Calculated properties

| formula | symmetry | theory | remark | result | measured |
|---|---|---|---|---|---|
| Rh3IrPt4 | C2/m | r²SCAN | - | average interband ε₂ between 800 and 2500 nm 72 | - |
| TiRu4Sn3 | I4/mmm | r²SCAN | - | lightness in the CIE L*a*b* color space 77; CIELAB a* -1; CIELAB yellow-blue coordinate b* -1; chroma in the CIE L*a*b* colour space 1 | - |
| GaNb3(PO4)6 | R3 | r²SCAN | - | electron DOS effective mass 6.8 m_e; NC (300 K) 4.4e+20 cm⁻³; spacing of the two lowest CBs 0.00 eV; mh* 10 m_e; mdh* 15 m_e; NV (300 K) 1.5e+21 cm⁻³ | - |
| Hf4Ti2Ge3C3 | C2/c | HSE06 | - | calculated E_gap 0.00 eV | - |
| Y4Ga2O9 | P2_1/c | r²SCAN | - | C46 3.3 GPa | - |
| Mg3Pd2In9 | Immm | r²SCAN | - | absorptive part of the interband relative permittivity at 3 eV 10; absorptive part of the interband relative permittivity at 5 eV 3.5 | - |
| Li14P2O3N6 | P-3 | r²SCAN | - | bulk elastic modulus 89 GPa | - |
| Y2CoRu3 | R-3m | r²SCAN | - | Y 4d partial density of states at the Fermi level per eV per Y atom 0.24; Co 3d partial density of states at the Fermi level per eV per Co atom 0.67; Ru 4d partial density of states at the Fermi level per eV per Ru atom 0.84 | - |
| CaAgW2O8 | P-1 | r²SCAN | - | Bader partial charge averaged over Ag sites 1.09 e; Bader partial charge averaged over Ca sites 1.67 e; Bader partial charge averaged over W sites 3.08 e; Bader partial charge averaged over O sites -1.12 e | - |
| Sc4Mg2Hf | Cmmm | r²SCAN | - | formation energy per atom 0.08 eV atom⁻¹ | - |
| Ca4PtAg3 | Pm | r²SCAN | metallic, and in good metals electrons carry most of the heat | K/μ 2.23; vl 3.61 km s⁻¹; transverse acoustic velocity 1.91 km s⁻¹; Debye velocity 2.14 km s⁻¹; Debye temperature TD 216 K; minimal lattice thermal conductivity (k_min) 0.48 W m-1 K-1 | - |
| CoFe3V2(PO4)6 | P1 | r²SCAN+U | - | magnetic moment 0.03 Bohr magnetons per atom | - |
| YScZn2Sn2 | P63/mmc | r²SCAN | - | Y 4d partial density of states at the Fermi level per eV per Y atom 0.34; Sc 3d partial density of states at the Fermi level per eV per Sc atom 0.30; Zn 3d partial density of states at the Fermi level per eV per Zn atom 0.005; Sn 5s partial density of states at the Fermi level per eV per Sn atom 0.005; Sn 5p partial density of states at the Fermi level per eV per Sn atom 0.086 | - |
| EuPt2As2 | P4/nmm | r²SCAN | - | ωp 3.31 eV; root-mean-square Fermi velocity 3.42 ×10⁵ m/s; bulk resistivity × electron mean free path 18.8 ×10⁻¹⁶ Ω m²; lowest Drude plasma frequency 2.36 eV; maximum plasma frequency 3.70 eV; ρλ product along the best axis 15.1 ×10⁻¹⁶ Ω m² | - |
| rhombohedral KNbO3 | - | r²SCAN | - | ∂Eg/∂p -52.1 meV/GPa; calculated ∂Eg/∂(ln V) 6.50 eV; calculated volume deformation potential of the minimum direct band gap 7.55 eV; bulk modulus (K) 125 GPa | KNbO3 (perovskite, Amm2): bulk modulus 138 GPa |
| Eu3Gd(PO4)4 | Cm | r²SCAN shifted to the HSE06 gap | - | absorption threshold for vertical transitions at α = 1 μm⁻¹ 3.28 eV; calculated excess of the optical onset over the energy gap 0.01 eV; absorption threshold for vertical transitions at α = 10 μm⁻¹ 3.32 eV; direct absorption coefficient at 589 nm 0.00 per μm; photovoltaic efficiency limit of a 0.5 μm film from direct optical transitions 2.4 % | - |
| HfCu6Al | Pmm2 | r²SCAN | - | average Bader volume of Hf 13.1 Å3; average Bader volume of Cu 13.9 Å3; average Bader volume of Al 7.6 Å3 | - |
| monoclinic CuF2 | P2_1/c | r²SCAN | - | C11 110 GPa; C12 66.7 GPa; C13 74.0 GPa; C22 108 GPa; C23 81.6 GPa; C33 127 GPa | - |
| Ag2ZnF8 | P4/mcc | r²SCAN | - | conduction-band effective mass parallel to the ab plane 4.0 m_e; me* along c 0.99 m_e | - |
| C5H3Ag2N3O5 | P2_1/c | r²SCAN+rVV10 | - | dNN(C–H) 1.08 Å; dNN(O–N) 1.24 Å; dNN(C–O) 1.25 Å; dNN(C–N) 1.33 Å; dNN(Ag–N) 2.26 Å | - |
| Y2CuGa3 | P3m1 | r²SCAN | - | ħω_p (intraband, unscreened) 2.51 eV; lowest principal unscreened plasma frequency 1.40 eV; lowest plasmon energy ħω_pl 13.85 eV; solar energy absorption of an opaque layer 45 %; daylight transmission at 10 nm thickness 18 %; bandwidth of hyperbolic dispersion 0.07 eV | - |
| BaYAgF6 | P-31c | HSE06 | - | calculated minimum direct band gap 5.16 eV; bandgap calculated with spin–orbit coupling (SOC) 5.08 eV | - |
| Cs3Au2I7 | I4/mmm | r²SCAN+rVV10 | - | DOS at EF with SOC 0.15 per eV per atom | - |
| K2DyTmS4 | P2/m | r²SCAN+rVV10 | - | average volume per atom 25.0 A^3/atom | - |
| Na2CeBr6 | P-31c | r²SCAN+rVV10 shifted to the HSE06 gap | - | calculated excess of the optical onset over the energy gap 0.19 eV; absorption threshold for vertical transitions at α = 10 μm⁻¹ 2.92 eV; direct absorption coefficient at 589 nm 0.00 per μm; photovoltaic efficiency limit of a 0.5 μm film from direct optical transitions 6.3 % | - |
| Rb3K4LiCl8 | C2/m | r²SCAN+rVV10 | - | effective hole mass along the crystallographic c axis 3.6 m_e; mh* along b 3.8 m_e; effective mass of holes normal to the (100) plane 5.6 m_e | - |
| La3Pd3Zn8 | Immm | r²SCAN | - | La 5d partial density of states at the Fermi level per eV per La atom 1.17; La 4f partial density of states at the Fermi level per eV per La atom 0.12; Pd 4d partial density of states at the Fermi level per eV per Pd atom 0.14; Zn 3d partial density of states at the Fermi level per eV per Zn atom 0.009 | - |
| LaPd2SiH | Cmcm | r²SCAN | - | formation energy per atom -0.86 eV atom⁻¹ | - |
| RbZnCl3 | Cmc21 | r²SCAN+rVV10 | - | average electron effective mass 0.44 m_e | - |
| NiVSe3 | Ama2 | r²SCAN+rVV10 | - | worst-axis resistivity scaling figure of merit ρ0 × λ 92.9 ×10⁻¹⁶ Ω m² | - |
| Cu17Mg7O24 | Pmm2 | r²SCAN+U | - | Cu 3d electron count per atom (filled states) 9.2; centre of gravity of the occupied Cu 3d states with respect to the top of the valence band -3.79 eV; O 2p electron count per atom (filled states) 5.3; centre of gravity of the occupied O 2p states with respect to the top of the valence band -3.38 eV | - |
| Pt2Ag3Au4 | C2/m | r²SCAN | - | average interband ε₂ between 800 and 2500 nm 36 | - |